Computed values

EAM (force field) run on FeCo9Pt2 (P3m1), under biaxial strain of +3% in the (11-20) plane, other dimensions fixed finished: E_strain = 25.30 meV per atom, direction-averaged in-plane stress σ_ip (positive for tension) = 10.70 GPa
r²SCAN run on CaRuCuSi2 (I-4m2), ε_biax = -1.5% in the (001) plane (remark: doubtful) finished: E_strain = 4.115 meV per atom